Simulation summary

HSE12s predicts that cubic Zr2CrAu (Fm-3m, No. 225) (remark: doubtful: a missing or small moment may come from starting with too little spin, or none; without LO-TO splitting) has a highest zone-center phonon frequency of 196 cm⁻¹. LDA gives tetragonal Cd4AsPAt2 (I-4, No. 82) (remark: doubtful: it includes the strain energy of another functional's geometry) an energy of mixing from Cd2PAt and Cd2AsAt in the I-42d structure of 0.717 meV/atom. HISS predicts that tetragonal Pb5S4Te (I-4m2, No. 119) has a calculated smallest direct gap of 1.045 eV and a hole mass (harmonic mean over directions) of 0.542 m_e. r2SCAN predicts that orthorhombic Al3GaP2As2 (Amm2, No. 38) (uniaxially strained by -1.6% along [100]) has a lowest optical phonon at the zone centre (negative if imaginary) of 79.94 cm⁻¹, a mean electronic relative permittivity of 8.341 and a long-wavelength refractive index (mean over directions) of 2.888. r2SCAN gives orthorhombic yttrium indate (under 3 GPa pressure) a lowest optical phonon at the zone centre (negative if imaginary) of 36.23 cm⁻¹, a mean electronic relative permittivity of 4.207 and a long-wavelength refractive index (mean over directions) of 2.051. SevenNet-l3i5 (machine-learned potential) predicts that orthorhombic MgZn2O3 (Pmm2, No. 25) has a formation energy of -1.83 eV per atom. r2SCAN gives orthorhombic Sc2Pd2LiAu (Amm2, No. 38) (remark: without LO-TO splitting) a highest zone-center phonon frequency of 414 cm⁻¹. PBEsol predicts that orthorhombic Zr2WGe2Si4 (C222, No. 21) has a calculated band gap of 0.00 eV. optB88-vdW gives trigonal germanium disulphide (P3121, No. 152) (biaxially strained by +1.5% in the (0001) plane, cell otherwise fixed) an energy relative to the unstrained cell of 2.220 meV/atom and a mean in-plane stress, positive in tension of 0.980 GPa. DD-PBE0 gives trigonal trisilver phosphate (P-3m1, No. 164) a calculated smallest direct gap of 3.134 eV. HSE06 predicts that antiperovskite Mg3NAs has a calculated smallest direct gap of 2.325 eV. PBEsol predicts that Li2MgZnN2 (R3m) (+3% shear strain between [11-20] and [1-100]) (remark: without LO-TO splitting) has a highest zone-center phonon frequency of 552 cm⁻¹. r2SCAN predicts that tetragonal Co5Ni (P4/mmm, No. 123) has a volume of 10.8 Å³ per atom. PBEsol predicts that tetragonal Na2SrSiO4 (I-42m, No. 121) has an elastic Debye temperature of 386.2 K. r2SCAN gives hexagonal Fe3PbSb2 (P-6m2, No. 187) a volume of 19.7 Å³ per atom. HISS predicts that tetragonal dirubidium manganese tetrachloride (I4/mmm, No. 139) has a calculated band gap of 6.08 eV. PET-OMAD-S+D3(BJ) (machine-learned potential) gives fluorite-type strontium dibromide a lowest optical phonon at the zone centre (negative if imaginary) of 116.3 cm⁻¹. r2SCAN+D3(BJ) gives ZrNbSe2Te2 (P2/m) a formation energy of -1.00 eV per atom. SevenNet-0 (machine-learned potential) predicts that tetragonal BeHgGeTe4 (I-4, No. 82) has a bulk modulus of 27 GPa. r2SCAN gives tetragonal AgNi2Ga (P4/mmm, No. 123) (at the lattice parameters of PdNi2Ga) a lowest optical phonon at the zone centre (negative if imaginary) of 96.00 cm⁻¹. PET-OMat-S (machine-learned potential) predicts that Ti6IrBi (Pm-3) (+1.5% biaxial strain in the (001) plane) has a volume of 17.4 Å³ per atom. r2SCAN+D4 gives cubic Cs2SrCdCl6 (Fm-3m, No. 225) ((110) biaxial strain, ε = +1.6%) a lowest optical phonon at the zone centre (negative if imaginary) of -29.77 cm⁻¹, a mean electronic relative permittivity of 2.718 and a long-wavelength refractive index (mean over directions) of 1.649. PET-MAD-S 1.6 (machine-learned potential) predicts that cubic Mg4GaNbO8 (F-43m, No. 216) has a longitudinal speed of sound in a polycrystal of 7.717 km/s, a transverse speed of sound in a polycrystal of 4.272 km/s and an elastic Debye temperature of 643.9 K. SCAN gives K2TiNbO6 (Fm-3m) a density of states within about 0.2 eV of the Fermi level of 0.477 states/eV per atom.